crystal; symmetry; case; functional; remark; result; experiment
monoclinic Sc₄AsTeSe₃; Cm; -; r²SCAN; -; "mean distance from Se to its 5 nearest neighbours 2.777 Å; mean distance from Te to its 5 nearest neighbours 2.875 Å"; -
monoclinic Cs₂NiP₂S₆; P2₁/c; neutral S on the P site (S_P), periodic cell with 44 atoms; r²SCAN50; -; "calculated widest gap near the Fermi level 5.035 eV; calculated gap between filled and empty levels 5.035 eV; net spin moment of the cell 7 μB; largest spin moment on one atom 1.779 μB"; -
β-CuCNS; R3m; In substituting for Cu (In_Cu), substitution level 1/8; HSE06; -; "calculated widest gap near the Fermi level 3.447 eV; calculated gap between filled and empty levels 3.447 eV"; CuCNS (β, R3m): optical gap = 3.6 eV (p-type, absorption edge at 345 nm, diffuse reflectance)
tetragonal HfTa₄Si₃; I4/mcm; -; optB88-vdW; doubtful: it includes the strain energy of another functional's geometry; energy of formation -0.4 eV per atom; -
D03 Fe₃Ge; -; Co substituting for Ge (Co_Ge), substitution level 1/8; r²SCAN; -; "density of states within about 0.4 eV of the Fermi level 0.730 states/eV per atom; spin polarisation near the Fermi level -49.80 %; net spin moment of the cell 61.07 μB; largest spin moment on one atom 2.745 μB"; -
monoclinic K₂YSbTe₄; P2/m; neutral Sb on the Y site (Sb_Y), pure-element reservoirs, 32-atom supercell; GGA-PBEsol; -; defect formation energy 3.5 eV; -
AgCu5; Cmmm; (010) surface, 10.9 Å film; BEEF-vdW; -; work function 4.7 eV; -
palmierite-type Ba₃Nb₂O₈; -; -; DSH; -; "calculated widest gap near the Fermi level 7.652 eV; calculated gap between filled and empty levels 7.652 eV"; -
wolframite-type InNbO₄; -; -; HSE06; -; calculated band gap 4.8 eV; -
tetragonal Na₅CuN₂; I4/mmm; -; r²SCAN; -; "density 1.866 g/cm³; mean distance to the nearest neighbour 2.162 Å; lattice constant a 6.710 Å; lattice constant c 8.165 Å; mean distance from Cu to its 2 nearest neighbours 1.845 Å; mean distance from Na to its 2 nearest neighbours 2.352 Å"; -
monoclinic Al₅N₄As; Cm; neutral missing Al atom (V_Al) (next to 4 N), pure-element reservoirs, 30-atom supercell; mBEEF; doubtful: it includes the strain energy of another functional's geometry; defect formation energy 5.7 eV; -
LuZnSn₂; -; thin (100)-oriented layer, about 8 Å thick, with scandium in place of the outermost lutetium; HSE06; -; density of states within about 0.2 eV of the Fermi level 0.458 states/eV per atom; -
triclinic In₃S₄; P1̄; neutral B interstitial defect (Bᵢ), periodic cell with 35 atoms; r²SCAN+D3(BJ); -; density of states within about 0.4 eV of the Fermi level 0.140 states/eV per atom; -
Hf2IrAl8; P4/mmm; -; r²SCAN; -; volume 17 Å³ per atom; -
orthorhombic MnB; Cmcm; Cu substituting for Mn (Cu_Mn), substitution level 1/12; HSE06; -; "density of states within about 0.4 eV of the Fermi level 0.247 states/eV per atom; spin polarisation near the Fermi level -18.92 %; net spin moment of the cell 31.71 μB; largest spin moment on one atom 3.184 μB"; -
tetragonal Zr₈Au; I4/mmm; -; GGA-PBEsol; -; "density of states within about 0.2 eV of the Fermi level 1.323 states/eV per atom; shear modulus (Hill average) 22.41 GPa; Young's modulus (Hill average) 62.77 GPa; elastic constant C11 141.7 GPa; elastic constant C12 91.47 GPa; elastic constant C13 94.06 GPa"; -